When H2 adsorbed on a full inhibitor layer of butylphosphonic acid (bound by BuPO3H2 → PC4H10O3* + H*; 3.8 per nm²) on bare C54-TiSi2(001) (1.57 nm² cell) is calculated with optB88-vdW//r2SCAN+rVV10 (remark: r2SCAN+rVV10 missed its lab check on layers' densities and losses; the slab has a lower form), the molecular adsorption energy (negative if bound) is -0.06 eV.
When H2O adsorbed on a full inhibitor layer of chlorotrimethylsilane (bound by SiMe3Cl → SiC3H8Cl* + ½ H2; 2.5 per nm²) on bare Ru(0001) (1.57 nm² cell) is calculated with RPBE//r2SCAN+rVV10 (remark: r2SCAN+rVV10 missed its lab check on layers' densities and losses; includes a rearrangement of the surface; some of the layer's molecules broke further as it was packed), the molecular adsorption energy (negative if bound) is 0.09 eV.
We ran optB88-vdW//r2SCAN+rVV10 on tricarbonyl(2,3-dimethylbutadiene)ruthenium adsorbed on clean NiSi(010) (Pnma setting, b the shortest axis) (lateral cell area: 1.13 nm²) (remark: not checked against measurements; a lower, reacted state exists; includes a rearrangement of the surface; the slab has a lower form) and found that its molecular adsorption energy (negative if bound) is -1.84 eV.
We ran HSE06-D3(BJ)//r2SCAN+rVV10 on tetrakis(dimethylamido)hafnium adsorbed on a full inhibitor layer of (dimethylamino)dimethyl(3,3,3-trifluoropropyl)silane (bound by SiMe2(C2H4CF3)(NMe2) + H* → SiC5H10F3* + C2H7N; 1.7 per nm²) on amorphous HfO2 with 6.7 OH per nm² (1.19 nm² cell) (remark: not checked against measurements; one patch of a glass that a learned potential made) and found that its molecular adsorption energy (negative if bound) is -0.85 eV.
We ran rev-vdW-DF2//r2SCAN+rVV10 on H2 adsorbed on a full inhibitor layer of octylphosphonic acid (bound by OctPO3H2 → PC8H18O3* + ½ H2; 5.4 per nm²) on clean W(110) (lateral cell area: 1.48 nm²) (remark: r2SCAN+rVV10 missed its lab check on layers' densities and losses) and found that its molecular adsorption energy (negative if bound) is -0.11 eV.
We ran optB88-vdW//r2SCAN+rVV10 on MoO2Cl2 adsorbed on a full inhibitor layer of (dimethylamino)trimethylsilane (bound by SiMe3(NMe2) → SiC5H14N* + ½ H2; 1.9 per nm²) on bare cubic TaN(100), distorted (lateral cell area: 1.54 nm²) (remark: not checked against measurements; its electronic state is in doubt; the ideal slab's distortion is peculiar to this cell) and found that its molecular adsorption energy (negative if bound) is -5.33 eV.
When HfCl4 adsorbed on a full inhibitor layer of aniline (bound by aniline + OH* → C6H6N* + H2O; 4.9 per nm²) on wurtzite-phase ZnO(0001) hydroxylated to a coverage of 5.6 bridge-bonded OH per nm² (lateral cell area: 1.44 nm²) is calculated with rev-vdW-DF2//r2SCAN+rVV10 (remark: not checked against measurements; the polar slab has an unscreened field), the molecular adsorption energy (negative if bound) is -0.36 eV.
When MoCl5 adsorbed on a full inhibitor layer of acetylacetone (enol) (bound by Hacac + OH* → C5H7O2* + H2O; 2.5 per nm²) on OH-terminated disordered RuO₂ layer on Ru(0001) at 3.8 OH/nm², modelling native ruthenium oxide (lateral cell area: 1.57 nm²) is calculated with optB88-vdW//r2SCAN+rVV10 (remark: not checked against measurements; includes a rearrangement of the surface; its electronic state is in doubt; one patch of a glass that a learned potential made), the molecular adsorption energy (negative if bound) is -1.84 eV.
When MoO2Cl2 adsorbed on a full inhibitor layer of iodoethane (bound by EtI → C2H5* + I*; 1.7 per nm²), less one molecule per cell, on clean TiN (100) facet (lateral cell area: 1.78 nm²) is calculated with rev-vdW-DF2//r2SCAN+rVV10 (remark: not checked against measurements; its electronic state is in doubt; the inhibitors move aside, over an unknown barrier), the molecular adsorption energy (negative if bound) is -3.87 eV.
When SiCl4 adsorbed on Si₀.₅Ge₀.₅(100)(2×1) at 1 ML H coverage (one H on each dimer atom) (lateral cell area: 1.22 nm²) is calculated with ωB97M-V//r2SCAN+rVV10 (remark: not checked against measurements; one random arrangement of the alloy), the molecular adsorption energy (negative if bound) is -0.43 eV.
We ran r2SCAN+rVV10 on bis(ethylcyclopentadienyl)ruthenium adsorbed on a full inhibitor layer of aniline (bound by aniline → C6H6N* + ½ H2; 3.9 per nm²), less one molecule per cell, on Mo(110)-(2×1)-O (0.5 ML, threefold hollow sites) (lateral cell area: 1.82 nm²) (remark: not checked against measurements) and found that its molecular adsorption energy (negative if bound) is -0.81 eV.
When diethylzinc adsorbed on a full inhibitor layer of (dimethylamino)trimethylsilane (bound by SiMe3(NMe2) + H* → SiC3H9* + C2H7N; 2.7 per nm²), less one molecule per cell, on amorphous Al2O3 with 7.2 OH per nm² (1.11 nm² cell) is calculated with optB88-vdW//r2SCAN+rVV10 (remark: not checked against measurements; one patch of a glass that a learned potential made; the slab has a lower form), the molecular adsorption energy (negative if bound) is -1.28 eV.
When MoO2Cl2 adsorbed on a full inhibitor layer of 3-hexyne (bound by hexyne + H* → C6H11*; 2.7 per nm²), less one molecule per cell, on OH-terminated a-WO₃ (4.1 OH/nm²) as a model for tungsten native oxide (lateral cell area: 1.46 nm²) is calculated with optB88-vdW//r2SCAN+rVV10 (remark: not checked against measurements; one patch of a glass that a learned potential made), the molecular adsorption energy (negative if bound) is -0.72 eV.
When HfCl4 adsorbed on a full inhibitor layer of CF3C2H4SH (bound by CF3C2H4SH → C3H4SF3* + ½ H2; 6.1 per nm²) on bare Cu(111) (1.48 nm² cell) is calculated with rev-vdW-DF2//r2SCAN+rVV10 (remark: not checked against measurements), the molecular adsorption energy (negative if bound) is -0.29 eV.
We ran rev-vdW-DF2//r2SCAN+rVV10 on tetrakis(dimethylamido)hafnium adsorbed on a full inhibitor layer of aniline (bound by aniline + OH* → C6H6N* + H2O; 3.3 per nm²), less one molecule per cell, on hydroxylated hexagonal La2O3(0001), with 10.0 OH per nm² (1.20 nm² cell) (remark: not checked against measurements; the slab has a lower form; the surface has many forms, and lower ones may exist) and found that its molecular adsorption energy (negative if bound) is -0.79 eV.
We ran r2SCAN+rVV10 on H2 adsorbed on amorphous Si3N4 with 4.3 NH2 and 4.3 NH per nm², carrying the product of N-H* + MoCp2H2 → N-MoH2(C5H5)* + CpH (lateral cell area: 1.16 nm²) (remark: not checked against measurements; includes a rearrangement of the surface; one patch of a glass that a learned potential made; the slab has a lower form) and found that its molecular adsorption energy (negative if bound) is -0.22 eV.